Calculated properties

L12 ScPt3 (compare: mixture) was studied in PBEsol against the same mixture, where its E(compound) − E(competing-phase mixture) in PBEsol equals -137 meV/atom.
copper manganese fluoride (CuMnF4) in I4/mcm (compare: mixture) was studied in PBEsol against the same mixture, where its E(compound) − E(competing-phase mixture) in PBEsol equals -5 meV/atom.
YB2C2 in P4/mbm (compare: mixture) was studied in PBEsol against the same mixture, where its E(compound) − E(competing-phase mixture) in PBEsol equals -25 meV/atom.
Within PBEsol against the same mixture, actinium gold nitride (AcAuN) in C2/m (compare: mixture) is found to have an E(compound) − E(competing-phase mixture) in PBEsol of 118 meV/atom.
Within PBEsol against the same mixture, the Mg-Hg compound MgHg2 in I4/mmm (compare: mixture) is found to have an E(compound) − E(competing-phase mixture) in PBEsol of -16 meV/atom.
potassium tantalum niobium oxide (K4Ta3NbO12) in R-3m (compare: mixture) was studied in PBEsol against the same mixture, where its E(compound) − E(competing-phase mixture) in PBEsol equals 46 meV/atom.
barium strontium zirconium oxide (BaSrZr2O6) in Imm2 (compare: mixture) was studied in PBEsol against the same mixture, where its E(compound) − E(competing-phase mixture) in PBEsol equals 10 meV/atom.
Within PBEsol against the same mixture, ZnAu2RhO4 in P2/m (compare: mixture) is found to have an E(compound) − E(competing-phase mixture) in PBEsol of 26 meV/atom.
Within PBEsol against the same mixture, vanadium tungsten carbide (VWC2) in P6_3/mmc (compare: mixture) is found to have an E(compound) − E(competing-phase mixture) in PBEsol of 30 meV/atom.
Within PBEsol against the same mixture, Pd3PbBiS2 in R-3m (compare: mixture) is found to have an E(compound) − E(competing-phase mixture) in PBEsol of 10 meV/atom.
Within PBEsol against the same mixture, PdCuSn in P63/mmc (compare: mixture) is found to have an E(compound) − E(competing-phase mixture) in PBEsol of 152 meV/atom.
Within PBEsol against the same mixture, LaOsI in P-3m1 (compare: mixture) is found to have an E(compound) − E(competing-phase mixture) in PBEsol of 75 meV/atom.
the Mg-Ti-Rh-Pd compound MgTi2Rh5Pd4 in Pmm2 (compare: mixture) was studied in PBEsol against the same mixture, where its E(compound) − E(competing-phase mixture) in PBEsol equals 25 meV/atom.
rubidium bismuth titanium oxide (RbBiTi2O6) in R3m (compare: mixture) was studied in PBEsol against the same mixture, where its E(compound) − E(competing-phase mixture) in PBEsol equals 58 meV/atom.
Within PBEsol against the same mixture, hafnium osmium beryllium silicide (Hf3Os3BeSi2) in P-62m (compare: mixture) is found to have an E(compound) − E(competing-phase mixture) in PBEsol of -46 meV/atom.
Within PBEsol against the same mixture, YWO4Br in P-1 (compare: mixture) is found to have an E(compound) − E(competing-phase mixture) in PBEsol of -8 meV/atom.